Calculated properties

Crystal, System, Method, Remark, Result
bare β-Si3N4(0001), "surface N atom (bonded to 2 Si, and to Hf of the adsorbate; 0.3 Å below the adsorbate-free surface's top heavy atom; one of 3 alike) beside intact adsorbed HfCl4, coverage 0.67 per nm²", r2SCAN on r2SCAN+rVV10 geometries, "the surface is metastable, as it has a lower form; partly dissociated, with a bond stretched by over 18%", "net Bader charge of the nitrogen atom in the ground state -2.13 e; N Bader charge (core-hole state, incl. hole charge) -1.63 e"
clean (0001) facet of α-Al₂O₃, "reaction Al* + HCOOH(g) → Al(HCOO)* + H* (on O) at a top Al atom (originally bonded to 3 O), surface area of 1.37 nm² per cell", ωB97M-V//r2SCAN+rVV10, not checked against measurements, energy change on ligand uptake -2.47 eV
hydrogen-passivated Si(100)-2×1 surface with a single H on every dimer atom, "F atom (in F2S; bonded to S; one of 2 alike) of reacted SF4 (split into F2S (on Si) and 2 × F (on Si)), 0.85 nm⁻² coverage", HSE06 ΔSCF on r2SCAN+rVV10 geometries, "its lab check passed, but had no case like this; other products may be lower", "EB(F 1s) (adsorbate-free surface E_vac = 0, calibrated to one experimental line) 689.12 eV"
sulfur atom replacing oxygen in a free-standing SnO monolayer, -, rev-vdW-DF2, the same atoms are lower as another defect; such values missed their lab check, (2+/+) defect level above the top of the valence band -0.87 eV; (2+/+) defect level below the bottom of the conduction band 3.91 eV; ε(+2/+1) vs. vacuum -6.45 eV
O in place of one Al atom in the top plane of the Al/Co-terminated CoAl(110) surface, O relaxes off the site, r2SCAN+rVV10 on rescaled rev-vdW-DF2 geometries, "the same calculation in rev-vdW-DF2 missed its lab check on pure metals; the slab may have a lower magnetic state; metastable, as the impurity lies lower away from the site", "incorporation energy of O in place of Al (vs. gaseous H₂O less H₂ for O, crystalline Al for the removed atom) 2.57 eV; segregation energy E_seg with respect to the same type of site at a depth of 4.1 Å (negative if this site is favoured) -2.17 eV"
reaction Me-amd* + O* → CH3NC(CH3)NCH2* + OH* on Ru(10-15), "Me-amd: N,N'-dimethylacetamidinate", optB88-vdW//rev-vdW-DF2, not checked against measurements, reaction energy at infinite separation of the adsorbed species 0.27 eV
Cl on O's site in amorphous In-Ga oxide (In:Ga = 1:1), mean over sites, DD-PBE0, a learned potential made the glass; not checked against measurements, "O-vacancy filling reaction energy vs. ½Cl₂ (q_empty = +2, q_filled = +1, EF at CBM, favorable below zero) -2.27 eV"
elementary step CHCHCHC(ads) → CHCHCH(ads) + C(ads) on tetragonal MoSi₂(112) with Si termination, -, rev-vdW-DF2, -, "length of the breaking C-C bond at the TS 2.07 Å; transition-state imaginary-mode wavenumber with immobile slab atoms, sign dropped 360 cm⁻¹; q_ads(TS), net Bader charge -3.38 e; ZPE correction to the forward barrier -0.08 eV"